r2SCAN gives Sr₂VO₄I (space group Pbcm) a density of 4.70 g/cm^3, a formation energy ΔEcp relative to the most competing phases of -35 meV atom⁻¹ and a cohesive energy (E_coh) of 5.56 eV per atom.
r2SCAN gives CsBiO2 (space group Pbcm) a density of 6.04 g/cm^3, a formation energy ΔEcp relative to the most competing phases of 38 meV atom⁻¹ and a cohesive energy (E_coh) of 3.58 eV per atom.
r2SCAN gives Ba₂Ca₃O(O₂)₄ (space group C2) a density of 4.41 g/cm^3, a formation energy ΔEcp relative to the most competing phases of 63 meV atom⁻¹ and a cohesive energy (E_coh) of 4.78 eV per atom.
r2SCAN predicts that CaGaAlSi (space group P3m1) has a density of 3.16 g/cm^3, a formation energy ΔEcp relative to the most competing phases of 84 meV atom⁻¹, a cohesive energy (E_coh) of 3.66 eV per atom and a Fermi-level density of states of 0.28 per eV per atom.
r2SCAN predicts that Sr₂ZrGeO₆ (space group Pnma) has a density of 4.79 g/cm^3, a formation energy ΔEcp relative to the most competing phases of 87 meV atom⁻¹ and a cohesive energy (E_coh) of 5.99 eV per atom.
r2SCAN gives Fe4BeGeB2 (space group I4/mcm) a density of 7.07 g/cm^3, a formation energy ΔEcp relative to the most competing phases of 66 meV atom⁻¹, a cohesive energy (E_coh) of 4.99 eV per atom and a Fermi-level density of states of 0.23 per eV per atom.
r2SCAN+rVV10 predicts that CdAl₂SiAs₄ (space group P-42m) has a density of 4.42 g/cm^3 and a cohesive energy (E_coh) of 3.57 eV per atom.
r2SCAN gives Ca₃PbTi₄O₁₂ (space group R-3) a density of 4.49 g/cm^3, a formation energy ΔEcp relative to the most competing phases of 44 meV atom⁻¹ and a cohesive energy (E_coh) of 6.27 eV per atom.
r2SCAN+rVV10 predicts that SnHPO₃ (stannous phosphite) (space group Cc) has a density of 3.94 g/cm^3, a formation energy ΔEcp relative to the most competing phases of 6 meV atom⁻¹ and a cohesive energy (E_coh) of 4.65 eV per atom.
r2SCAN predicts that Sm (samarium metal) (space group Fm-3m) has a density of 7.37 g/cm^3 and a Fermi-level density of states of 1.24 per eV per atom. In experiments on Sm (phase not stated), the density is 7.54 g/cm³ (293 K, one allotrope, not named).
PBEsol gives Sc₃Hf₂B₄N₃ (space group P6₃mc) a density of 7.64 g/cm^3, a formation energy ΔEcp relative to the most competing phases of 41 meV atom⁻¹ and a Fermi-level density of states of 0.16 per eV per atom.
HSE06 gives Cu₁₂CdZn₅Ge₅PoSe₂₄ (space group C2) a density of 5.57 g/cm^3 and a formation energy ΔEcp relative to the most competing phases of 16 meV atom⁻¹.
r2SCAN gives Mg7Cd2O9 (space group Immm) a density of 4.86 g/cm^3, a formation energy ΔEcp relative to the most competing phases of 66 meV atom⁻¹ and a cohesive energy (E_coh) of 4.73 eV per atom.
r2SCAN predicts that CaScHf₂N₄ (space group P6₃/mmc) has a density of 8.48 g/cm^3, a cohesive energy (E_coh) of 6.71 eV per atom and a Fermi-level density of states of 0.164 per eV per atom.
r2SCAN gives BaThS₃ (space group Pnma) a density of 5.75 g/cm^3, a formation energy ΔEcp relative to the most competing phases of 46 meV atom⁻¹ and a cohesive energy (E_coh) of 5.73 eV per atom.
r2SCAN predicts that Ca₂Pd₂Sb (space group Immm) has a density of 6.11 g/cm^3, a formation energy ΔEcp relative to the most competing phases of 27 meV atom⁻¹, a cohesive energy (E_coh) of 3.90 eV per atom and a Fermi-level density of states of 0.26 per eV per atom.
r2SCAN predicts that Ta₈W₆Mo₂PtC₈N₇ (space group P-6m2) has a density of 14.84 g/cm^3, a formation energy ΔEcp relative to the most competing phases of 45 meV atom⁻¹, a cohesive energy (E_coh) of 7.64 eV per atom and a Fermi-level density of states of 0.18 per eV per atom.
r2SCAN predicts that Li₉WN₅ (space group I-4) has a density of 3.62 g/cm^3, a formation energy ΔEcp relative to the most competing phases of 20 meV atom⁻¹ and a cohesive energy (E_coh) of 3.84 eV per atom.
r2SCAN predicts that TaMo (space group Pm-3m) has a density of 13.83 g/cm^3, a formation energy ΔEcp relative to the most competing phases of -8 meV atom⁻¹, a cohesive energy (E_coh) of 6.99 eV per atom and a Fermi-level density of states of 0.57 per eV per atom.
r2SCAN+rVV10 predicts that Cs₂K₂MgIn₂As₄ (space group Pccm) has a density of 4.13 g/cm^3, a formation energy ΔEcp relative to the most competing phases of 24 meV atom⁻¹ and a cohesive energy (E_coh) of 2.73 eV per atom.
PBEsol gives CsBaBi2Nb3O12 (space group R32) a density of 5.60 g/cm^3 and a formation energy ΔEcp relative to the most competing phases of 87 meV atom⁻¹.
r2SCAN+rVV10 predicts that MgZn2In4Al3SnSbN12 (space group P1) has a density of 5.84 g/cm^3, a formation energy ΔEcp relative to the most competing phases of 31 meV atom⁻¹ and a cohesive energy (E_coh) of 4.33 eV per atom.
r2SCAN predicts that WNiPt (space group Ama2) has a density of 17.63 g/cm^3, a formation energy ΔEcp relative to the most competing phases of 4 meV atom⁻¹, a cohesive energy (E_coh) of 6.31 eV per atom and a Fermi-level density of states of 0.43 per eV per atom.
r2SCAN predicts that V₃O₇ (trivanadium heptaoxide) (space group Pmma) has a density of 3.57 g/cm^3, a formation energy ΔEcp relative to the most competing phases of 66 meV atom⁻¹, a cohesive energy (E_coh) of 5.86 eV per atom and a Fermi-level density of states of 0.24 per eV per atom. When V3O7 (C2/c) is measured, the density is 3.46 g/cm³ (single crystal, macroscopic density).